{"formula": "Ca3W2N6", "sg": "I4/mmm", "case": "-3.6% biaxial strain in the (001) plane, other dimensions held", "xc": "PBEsol", "average DOS within approximately ±0.4 eV of the Fermi level [states/eV per atom]": 0.096, "strain energy per atom [meV atom⁻¹]": 48.80, "⟨σ_∥⟩ (tension positive) [GPa]": -17.55}
{"formula": "SrNiSi3", "sg": "#42", "xc": "LDA", "average DOS within approximately ±0.4 eV of the Fermi level [states/eV per atom]": 0.313}
{"formula": "Pt2PdSn", "sg": "#47", "case": "lattice fixed to that of Pt2PdAl", "xc": "HSE06", "average DOS within approximately ±0.4 eV of the Fermi level [states/eV per atom]": 0.183}
{"formula": "LuSc3In4", "sg": "#139", "xc": "PBEsol", "average DOS within approximately ±0.4 eV of the Fermi level [states/eV per atom]": 0.830, "G_VRH [GPa]": 35.76, "VRH Young's modulus [GPa]": 91.96, "Γ-point frequency of the computational cell's topmost phonon branch [cm⁻¹]": 235.8, "mixing energy relative to ScIn and LuIn in the P4/mmm structure [meV atom⁻¹]": 6.450, "VRH Poisson's ratio": 0.286}
{"formula": "TiNb5N6", "sg": "#155", "xc": "HSE06", "average DOS within approximately ±0.4 eV of the Fermi level [states/eV per atom]": 0.288}
{"formula": "Sn3SiGe4", "sg": "#6", "xc": "PBEsol", "average DOS within approximately ±0.4 eV of the Fermi level [states/eV per atom]": 0.105, "Γ-point frequency of the computational cell's topmost phonon branch [cm⁻¹]": 353.0, "mixing energy relative to SnGe and SiGe in the Pmna structure [meV atom⁻¹]": 28.25}
{"formula": "Re2Se3Te", "sg": "#187", "xc": "MS2", "average DOS within approximately ±0.4 eV of the Fermi level [states/eV per atom]": 0.832}
{"formula": "TaZrC2", "sg": "P-6", "xc": "SCAN", "average DOS within approximately ±0.4 eV of the Fermi level [states/eV per atom]": 0.484}
{"formula": "HfNb2Au9", "sg": "#164", "case": "lattice fixed to that of Nb2VAu9", "xc": "PBEsol", "remark": "doubtful: two programs disagree under PBEsol", "average DOS within approximately ±0.4 eV of the Fermi level [states/eV per atom]": 1.369}
{"formula": "Cd3PbS4", "sg": "#221", "xc": "r2SCAN", "average DOS within approximately ±0.4 eV of the Fermi level [states/eV per atom]": 0.104, "Γ-point frequency of the computational cell's topmost phonon branch [cm⁻¹]": 223.6}
{"formula": "BaGa3In", "sg": "#42", "xc": "r2SCAN", "average DOS within approximately ±0.4 eV of the Fermi level [states/eV per atom]": 0.270}
{"formula": "AlIn3Te4", "sg": "Pm-3m", "xc": "PBEsol", "average DOS within approximately ±0.4 eV of the Fermi level [states/eV per atom]": 0.395, "Γ-point frequency of the computational cell's topmost phonon branch [cm⁻¹]": 131.6, "mixing energy relative to InTe and AlTe in the Fm-3m structure [meV atom⁻¹]": 26.16}
{"formula": "HfReSn2S8", "sg": "C2/m", "xc": "r2SCAN+D3(BJ)", "average DOS within approximately ±0.4 eV of the Fermi level [states/eV per atom]": 0.467}
{"formula": "MgY3GaSi", "sg": "I4/mmm", "xc": "LDA", "average DOS within approximately ±0.4 eV of the Fermi level [states/eV per atom]": 0.737}
{"formula": "Ta3AlC2 MAX phase", "case": "[0001] axis strained uniaxially by +0.5%", "xc": "r2SCAN+SOC", "average DOS within approximately ±0.4 eV of the Fermi level [states/eV per atom]": 0.168, "strain energy per atom [meV atom⁻¹]": 0.340, "σ (uniaxial, tension positive) [GPa]": 1.715}
{"formula": "Mg4Sc4CoNi", "sg": "#65", "xc": "r2SCAN", "average DOS within approximately ±0.4 eV of the Fermi level [states/eV per atom]": 0.564, "electron spin polarization in an energy window around E_F [%]": -5.08, "Γ-point frequency of the computational cell's topmost phonon branch [cm⁻¹]": 267.4, "maximum local spin moment [μ_B]": 1.494, "mixing energy relative to Mg2Sc2Co and Mg2Sc2Ni in the I4/mmm structure [meV atom⁻¹]": 11.59}
{"formula": "Ag3Ga3S3Te2Se", "sg": "#157", "xc": "rVV10", "average DOS within approximately ±0.4 eV of the Fermi level [states/eV per atom]": 0.532, "C11 [GPa]": 32.08, "C12 [GPa]": 32.02, "C13 [GPa]": 25.83, "C33 [GPa]": 45.78, "C44 [GPa]": 4.54}
{"formula": "Nb6Mn4AgPd", "sg": "#139", "xc": "BLYP", "average DOS within approximately ±0.4 eV of the Fermi level [states/eV per atom]": 0.751}
{"formula": "CoCu2Ni", "sg": "#12", "xc": "r2SCAN", "average DOS within approximately ±0.4 eV of the Fermi level [states/eV per atom]": 0.730, "electron spin polarization in an energy window around E_F [%]": -49.17, "Γ-point frequency of the computational cell's topmost phonon branch [cm⁻¹]": 289.1, "maximum local spin moment [μ_B]": 1.937, "mixing energy relative to CoNi3 and CoCu3 in the R-3m structure [meV atom⁻¹]": 33.02}
{"formula": "Mo3HfS7Te", "sg": "#156", "xc": "HSE06+D3(BJ)", "average DOS within approximately ±0.4 eV of the Fermi level [states/eV per atom]": 0.099, "G_VRH [GPa]": 40.08, "VRH Young's modulus [GPa]": 100.2, "C11 [GPa]": 205.6, "C12 [GPa]": 74.68, "C13 [GPa]": 11.24}
{"formula": "CoNiB", "sg": "#69", "xc": "r2SCAN+rVV10", "average DOS within approximately ±0.4 eV of the Fermi level [states/eV per atom]": 0.769, "electron spin polarization in an energy window around E_F [%]": -48.13, "maximum local spin moment [μ_B]": 1.427}
{"formula": "Pb8Si7C", "sg": "R3m", "xc": "r2SCAN", "average DOS within approximately ±0.4 eV of the Fermi level [states/eV per atom]": 0.183}
{"formula": "KSe4S4", "sg": "#82", "xc": "HSE06", "average DOS within approximately ±0.4 eV of the Fermi level [states/eV per atom]": 0.376, "Γ-point frequency of the computational cell's topmost phonon branch [cm⁻¹]": 473.5}
{"formula": "Ta9Sn2Pb", "sg": "C2/m", "case": "-2.4% biaxial strain in the (100) plane", "xc": "PBEsol", "average DOS within approximately ±0.4 eV of the Fermi level [states/eV per atom]": 0.744, "strain energy per atom [meV atom⁻¹]": 10.72, "⟨σ_∥⟩ (tension positive) [GPa]": -3.424}